Simulation summary

| crystal | system | functional | remark | E_B(Zn 2p3/2) (adsorbate-free surface E_vac = 0, calibrated to one experimental line) [eV] |
|---|---|---|---|---|
| hydroxylated wurtzite ZnO(0001) with a bridging OH density of 5.6 × 10¹⁴ cm⁻² | surface Zn atom (bonded to 4 O, and to F of the adsorbate; 1.1 Å below the adsorbate-free surface's top heavy atom) beside reacted ClF3 (split into ClF2 (on O and Zn) and F (on Zn)), coverage 0.92 per nm² | r2SCAN ΔSCF on r2SCAN+rVV10 geometries | its lab check passed, but had no case like this; the slab has an unscreened polarization field; the slab's own field lowers the top's lines by roughly 0.2 eV against the substrate's; its calibration, in a metal, may not carry over; other products may be lower | 1024.29 |